Simulation summary

rev-vdW-DF2 gives solid Zr(BH4)4 (molecular crystal, space group P-43m, 1 formula unit per primitive cell) (remark: this method missed its lab check on differences between like compounds; the crystal has an imaginary mode; this functional's sublimation energies depend on the pseudopotentials) a magnitude of the static lattice energy (vibrations neglected) of 64.9 kJ/mol, an enthalpy change on sublimation at 298 K of 60.7 kJ/mol, a crystal dissociation energy into unrelaxed monomers of 66.9 kJ/mol and an intramolecular energy change on going from the crystal conformation to the relaxed gas-phase conformation of -2.0 kJ/mol.
PBE0-D4//rev-vdW-DF2 predicts that solid Ru(C5Me5)2 (molecular crystal, space group Cmce, 2 formula units per primitive cell, hypothetical packing copied from the Fe analogue) (remark: the same calculation in rev-vdW-DF2 missed its lab check on differences between like compounds) has a magnitude of the static lattice energy (vibrations neglected) of 89.9 kJ/mol, an enthalpy change on sublimation at 298 K of 85.2 kJ/mol and a ΔE_disp (D4 part of the static sublimation energy) of 110.4 kJ/mol.
r²SCAN+rVV10//rev-vdW-DF2 gives SiBr4(s) (molecular crystal, space group Pa-3, 8 formula units per primitive cell) (remark: the same calculation in rev-vdW-DF2 missed its lab check on differences between like compounds) a magnitude of the static lattice energy (vibrations neglected) of 59.4 kJ/mol and an enthalpy change on sublimation at 298 K of 54.5 kJ/mol.
rev-vdW-DF2 predicts that the sublimation 1/2 Ga2(C8H18As)2(Et)4(s) → GaAsC12H28(g) (C8H18As has SMILES CC(C)(C)[As-]C(C)(C)C) (molecular crystal, space group P2/c, 2 formula units per primitive cell, hypothetical packing copied from the In analogue) (remark: this method missed its lab check on differences between like compounds; this functional's sublimation energies depend on the pseudopotentials) has a magnitude of the static lattice energy (vibrations neglected) of 160.7 kJ/mol and an enthalpy change on sublimation at 298 K of 153.7 kJ/mol.
r²SCAN-D4//rev-vdW-DF2 gives solid Cd(Me)2 (P21/c phase, molecular solid, 4 formula units in each primitive cell) (remark: the same calculation in rev-vdW-DF2 missed its lab check on differences between like compounds) a magnitude of the static lattice energy (vibrations neglected) of 59.5 kJ/mol, an enthalpy change on sublimation at 298 K of 54.6 kJ/mol and a ΔE_disp (D4 part of the static sublimation energy) of 23.0 kJ/mol.
rev-vdW-DF2 gives solid Ru(C5H6ClO2)3 (C5H6ClO2 has SMILES CC(=O)C(Cl)=C(C)[O-]) (molecular crystal, space group C2/c, Z = 2 in the primitive cell, hypothetical structure based on the Fe analogue) (remark: this method missed its lab check on differences between like compounds; this functional's sublimation energies depend on the pseudopotentials) a magnitude of the static lattice energy (vibrations neglected) of 150.5 kJ/mol, a sublimation enthalpy at 298 K, estimated as the static lattice energy magnitude minus 2RT of 145.5 kJ/mol, a crystal dissociation energy into unrelaxed monomers of 157.6 kJ/mol and an intramolecular energy change on going from the crystal conformation to the relaxed gas-phase conformation of -7.1 kJ/mol.
rev-vdW-DF2 predicts that the sublimation 1/4 Cu4(C3F5O2)4(s) → CuC3F5O2(g) (C3F5O2 has SMILES O=C([O-])C(F)(F)C(F)(F)F) (molecular crystal, sp. gr. P-1, Z_prim = 2, one ordered configuration of the disordered crystal) (remark: this method missed its lab check on differences between like compounds; the crystal's bond lengths may be wrong, to judge by measurements; this functional's sublimation energies depend on the pseudopotentials) has a magnitude of the static lattice energy (vibrations neglected) of 258.3 kJ/mol and an enthalpy change on sublimation at 298 K of 251.1 kJ/mol.
r²SCAN+rVV10//rev-vdW-DF2 gives solid Os3(C5HF6N2)(CO)10H (C5HF6N2 has SMILES FC(F)(F)c1cc(C(F)(F)F)[n-]n1) (P21/c phase, molecular solid, 4 formula units in each primitive cell) (remark: the same calculation in rev-vdW-DF2 missed its lab check on differences between like compounds) a magnitude of the static lattice energy (vibrations neglected) of 148.6 kJ/mol and a sublimation enthalpy at 298 K, estimated as the static lattice energy magnitude minus 2RT of 143.6 kJ/mol.